With r²SCAN, we obtain for Fe3Si5Yb2 (space group P4/mnc) a distance between the nearest iron and silicon atoms of 2.31 Å and a distance between the nearest ytterbium and silicon atoms of 2.77 Å.

With r²SCAN, we obtain for NbRh (space group P2/m) a DOS at EF of 0.97 per eV per atom.

Calculations on Ni2RuSc6 (space group Immm) with r²SCAN yield a resistivity × MFP, worst axis of 39.7 ×10⁻¹⁶ Ω m² and a transport spin polarisation of -7 %.

With r2SCAN+U+rVV10, we obtain for römerite (Fe3(SO4)4·14H2O) a paramagnetic Curie temperature θp of 2.9 K.